Calculated properties

Crystal & Symmetry & Case & experiment & Functional & Remark & Result \\
\hline
Al$_6$Fe & #63 & Ga$_{Al}$ (site 2 of 3), substituted fraction x = 1/24 & - & DFT (PBEsol) & - & substitution energy 0.1 eV \\
SnGe$_3$Si$_{10}$ & #160 & C$_{Si}$ (site 7 of 10), substituted fraction x = 1/30 & - & r²SCAN+SOC & - & density of electronic states g(E) within roughly 0.4 eV on either side of the Fermi level 0.083 states/eV per atom \\
Cd3Se2Te & I-4m2 & neutral Se vacancy, 30-atom cell, from the pure elements & - & hybrid DFT (HSE06) & - & ΔE$_f$ 3.2 eV \\
Rb$_2$TeBr$_6$ & #87 & - & - & HSEsol & - & calculated E$_g$^dir 3.002 eV \\
Ni$_4$Y$_2$GeAs$_3$ & #115 & Co$_{As}$ (5-fold site), 8.33% Co-doped & - & DFT (r2SCAN) & - & density of electronic states g(E) within roughly 0.4 eV on either side of the Fermi level 0.497 states/eV per atom; spin polarization near E$_F$ -7.90 %; net spin magnetic moment per cell 2.824 μB; largest atomic spin magnetic moment 1.982 μB \\
Al$_6$CoRh$_2$Ru$_3$ & #71 & (001) face, 6.3 Å slab & - & MACE-MPA-0 (machine-learned potential) & - & γ$_{surf}$ 2.1 J/m² \\
GaAlAgPd$_6$ & #42 & - & - & MACE-MPA-0 (machine-learned potential) & - & K$_0$ 139 GPa \\
CaBiO3 & C2/c & neutral O vacancy (site 2 of 3), 40-atom cell, from the pure elements & - & DFT-LDA & doubtful: it includes the strain energy of another functional's geometry & ΔE$_f$ 1.7 eV \\
Au$_2$PtMg$_3$ & #123 & (110) face, 9.0 Å slab & - & DFT (r2SCAN) & doubtful & density of electronic states g(E) within roughly 0.2 eV on either side of the Fermi level 0.389 states/eV per atom \\
2H delafossite AlCuO$_2$ & - & Ga$_{Cu}$, substituted fraction x = 1/8 & - & DFT (r2SCAN) & - & lattice parameter along the a axis 2.839 Å; cell length c 11.48 Å; mean dopant-site bond length (CN = 2) 2.041 Å; relative change in mean atomic volume 1.160 % \\
Bi4Se4TeS & C2/m & - & - & DFT-LDA & doubtful: it includes the strain energy of another functional's geometry & ΔE$_f$ -0.3 eV atom⁻¹ \\
LaAu9Bi2 & C2/m & - & - & SOGGA & - & density of electronic states g(E) within roughly 0.4 eV on either side of the Fermi level 0.429 states/eV per atom \\
FePd6Au5 & Cmmm & (010) surface, 17.9 Å film & - & DFT (PBEsol) & - & workfunction 5.3 eV \\
MnBi$_2$Pd$_3$O$_8$ & #2 & - & - & DFT (r2SCAN) & - & density of electronic states g(E) within roughly 0.4 eV on either side of the Fermi level 0.166 states/eV per atom; spin polarization near E$_F$ 13.85 %; largest atomic spin magnetic moment 2.716 μB \\
AgRhLa$_2$Mg$_4$ & #38 & Y$_{La}$ (13-fold site), substituted fraction x = 1/8 & - & r²SCAN+SOC & - & density of electronic states g(E) within roughly 0.4 eV on either side of the Fermi level 0.566 states/eV per atom \\
ZnCu$_2$Y & #62 & neutral Y$_{Cu}$ (9-fold site), 32-atom supercell, referenced to the pure elements & - & OFR2 & doubtful: it includes the strain energy of another functional's geometry & ΔE$_f$ 1.6 eV \\
PtSn$_2$TiSe$_8$ & #1 & - & - & rVV10 & - & lattice parameter along the a axis 3.836 Å; cell length b 6.736 Å; cell length c 12.08 Å \\
LaYBi & P4/nmm & (100) surface, 11.5 Å film & - & DFT (PBEsol) & - & workfunction 3.2 eV \\
Al$_2$AuLa & #12 & - & - & PET-OMat-S (machine-learned potential) & - & cell volume per atom 23 A^3/atom \\
InGaAsSb & P4mm & (110) surface, 16.1 Å film & - & TM & doubtful: it includes the strain energy of another functional's geometry & γ$_{surf}$ 0.3 J/m² \\
B-type Y$_2$O$_3$ & - & (001) face, 14.0 Å slab & Y2O3 (Ia-3): electron affinity 1.84 eV & DFT (PBEsol) & - & electron affinity (EA) 1.5 eV \\
GaS & #8 & - & GaS (P63/mmc): bulk modulus 37 GPa & r²SCAN+D3(BJ) & - & K$_0$ 36 GPa \\
V$_2$TaSi$_6$ & #21 & (001) face, 12.8 Å slab & - & DFT (r2SCAN) & - & mean NN distance 2.481 Å; slab thickness between the outermost nuclei 10.89 Å; minimum atomic pair distance r$_{min}$ 2.420 Å \\
AlGa$_3$PSb$_3$ & #156 & (11-20) face, 10.5 Å slab & - & r²SCAN+SOC & - & electron affinity (EA) 3.9 eV \\